First-principles data

## F atom adsorbed on Mo(110) at a N precoverage of 8.0 nm⁻², 1.12 nm² surface supercell
rev-vdW-DF2 results
net Bader charge on the adsorbate: -0.66 e
work function change on adsorption: 0.16 eV
highest harmonic wavenumber of the adsorbate: 412 cm-1

## fcc Cu, substitutional vanadium
GGA-PBEsol results
remark: this method missed its lab check
change in formation energy at a hydrostatic volume change of -1.5%: 48 meV
change in formation energy at a hydrostatic volume change of +1.5%: -46 meV
change in formation energy at -2% biaxial strain in the (111) plane: 73 meV
change in formation energy at +2% biaxial strain in the (111) plane: -84 meV
change in formation energy at -1% strain under uniaxial stress along [100]: 3 meV
change in formation energy at +1% strain under uniaxial stress along [100]: -8 meV

## splitting of a free SiOF molecule into neutral SiF and O fragments
r²SCAN-D4//ωB97X-D3(BJ) results
remark: not checked against measurements
bond dissociation energy at 0 K: 5.90 eV

## a-InGaO (In:Ga = 3:1), O atom (neighbours Ga at 1.98 Å (which has 4 O), In at 2.13 Å (5 O), In at 2.24 Å (6 O), In at 2.25 Å (6 O); 2.62 Å from the defect) at an O vacancy holding two H (charge 0; as two H on metals; the missing O was bonded to 2 In and 2 Ga; nearest metals Ga at 2.1 Å, In at 2.1 Å, Ga at 2.2 Å, In at 2.5 Å and Ga at 3.3 Å)
r²SCAN results
remark: such values missed their lab check; a learned potential made the glass
quadrupole coupling C_Q of ¹⁷O: 2.26 MHz
field-gradient asymmetry η: 0.33

## Al(CH₃)₃* + RhCl(PF₃)₂* → Al(CH₃)₃Cl* + Rh(PF₃)₂* step on the (110) surface of RhAl with mixed Al/Rh termination
r²SCAN+rVV10//rev-vdW-DF2 results
remark: the same calculation in rev-vdW-DF2 missed its lab check; only an estimate, as no saddle converged
activation barrier from the separately adsorbed reactants: 0.03 eV

## low-cristobalite SiO₂ (101) facet terminated by single silanols at 4.9/nm², C atom (in C2H6GaO; bonded to 2 H, C and Ga) of the adsorbed product of the step O-GaEt2* + H2O → O-GaEt(OH)* + C2H6 (earlier: GaEt3 binds at O-H and loses Et as C2H6), adsorbate coverage of 0.61 per nm²
r²SCAN on r²SCAN+rVV10 geometries results
remark: the product may have lower forms
Bader charge of C (ground state): -0.34 e
Bader charge of C (with the core hole, counting its charge): -1.18 e
adsorbate's gain of Bader electrons with the core hole (which overstates the charge transfer): 0.14

## amorphous InGaZnO4, Ga atom (bonded to 5 O; 3.48 Å from the defect) at an O vacancy holding one H (charge +1; as H on metal; the missing O was bonded to 1 In, 2 Ga and 1 Zn; nearest metals Ga at 1.9 Å, Zn at 2.1 Å, In at 2.3 Å, Ga at 2.5 Å and Ga at 2.9 Å)
LAK on r²SCAN geometries results
remark: such values missed their lab check; a learned potential made the glass
quadrupole coupling C_Q of ⁷¹Ga: -13.3 MHz

## clean tungsten (110) surface, reaction HfCp2Me2 → C12H15Hf* + H* (by C-H scission; HfCp2Me2 = bis(cyclopentadienyl)dimethylhafnium), 1.13 nm² supercell, gas pressure 10 Pa
transition-state theory on r²SCAN+rVV10 results
remark: this method missed its lab check on sticking probabilities; a higher saddle may lie on the way; a lower path may exist; other bonds change too; with estimated vibrations
log10 of the reverse rate constant in s⁻¹ (250 °C): -18.4

## Al on Zn's site with added H near the interface of amorphous Al2O3 on amorphous InGaZn4O7, 0.1 Å into the amorphous InGaZn4O7 from interface 1
r²SCAN results
remark: one site in one model; one charge is only metastable; the glass itself may hold the carrier; the passivant doesn't stay bonded at the defect; its depth differs with its charge; the same calculation in HSE06 missed its lab check
transition level above valence band of amorphous InGaZn4O7 (+2/0): 2.31 eV

## amorphous In-Ga-Zn oxide (In:Ga:Zn = 1:3:2), O atom (bonded to 1 In, 1 Ga and 2 Zn at 1.82 to 2.17 Å), defect-free, quenched sample 2
LAK on r²SCAN geometries results
remark: such values missed their lab check; a learned potential made the glass
quadrupole coupling C_Q of ¹⁷O: -2.96 MHz

## otherwise H-terminated Si(001)-(2×1), reaction SiF4(g) → SiF3* + F* (dissociative adsorption) at the two atoms of one dimer (bare Si and bare Si), 2.36 nm² surface cell
transition-state theory on HSE06-D3(BJ)//r²SCAN+rVV10 results
remark: r2SCAN+rVV10 missed its lab check on barriers
log10 of the rate of crossing the barrier in s⁻¹ (from the gas at 1 Torr, per free site, 400 °C): 1.5
log10 of the rate of crossing the barrier in s⁻¹ (from the gas at 1 Torr, per free site, 600 °C): 1.7
log10 of the rate of crossing the barrier in s⁻¹ (from the gas at 1 Torr, per free site, 800 °C): 1.9
log10 of the rate of crossing the barrier in s⁻¹ (from the gas at 1 Torr, per free site, 1000 °C): 2.1
log10 of the rate constant of crossing the barrier in s⁻¹ (from the adsorbed state, 400 °C): 9.5
log10 of the rate constant of crossing the barrier in s⁻¹ (from the adsorbed state, 600 °C): 10.1

## amorphous In-Ga-Zn oxide (In:Ga:Zn = 10:1:1), O atom (bonded to 3 In and 1 Zn; 2.78 Å from the defect) at an O vacancy (charge +2; the missing O was bonded to 3 In and 1 Zn; nearest metals Zn at 2.1 Å, In at 2.2 Å, In at 2.3 Å, In at 2.3 Å and Ga at 3.4 Å)
r²SCAN results
remark: not checked against measurements; a learned potential made the glass; without the cell's charged background, about 0.2 eV higher per unit of positive charge; with the core hole its sign may differ
initial-state O 1s binding-energy shift (relative to its element's mean in the defect-free film): 0.21 eV
initial-state O 1s binding-energy shift (relative to the same atom without the defect): 0.44 eV

## F-terminated bixbyite In₂O₃(111) (3.4 F nm⁻²), reaction In(hfac)3* → In vacancy + In(hfac)3(g) at a top In atom (originally bonded to 3 O and 3 F), surface unit cell of 1.78 nm²
RPBE//r²SCAN+rVV10 results
remark: not checked against measurements; a state may be metastable
desorption energy of the etch product: -1.25 eV

## amorphous Ta₂O₅ with 4.7 OH per 100 Å² of surface, reaction O-H* + Hf(MeCp)2Me2 → O-Hf(MeCp)2Me* + CH4 (Hf(MeCp)2Me2 = dimethylbis(methylcyclopentadienyl)hafnium), 1.27 nm² surface unit cell
optB88-vdW//r²SCAN+rVV10 results
remark: not checked against measurements; one patch of a glass that a learned potential made; the slab has a lower form
reaction energy (from the separated reactants to the adsorbed products): -3.41 eV
reaction energy (from the separated reactants to the separated products): -3.09 eV
desorption energy of the gaseous product: 0.32 eV

## a-InZnO (In:Zn = 1:1), In atom (bonded to 6 O at 2.04 to 2.49 Å), pristine, quenched model 4
r²SCAN results
remark: such values missed their lab check, which had only other elements; a learned potential made the glass
quadrupole coupling C_Q of ¹¹⁵In: -350 MHz
field-gradient asymmetry η: 0.71

## bare Rh(111), Cl atom (bonded to 3 Rh of the surface) of the adsorbed product of the step AlCl3 → AlCl2* + Cl*, coverage 1.01 per nm²
r²SCAN+rVV10 results
remark: the product may have lower forms
bond length Cl-Rh (to the surface): 2.43 Å
height above the adsorbate-free surface's top heavy atom: 1.9 Å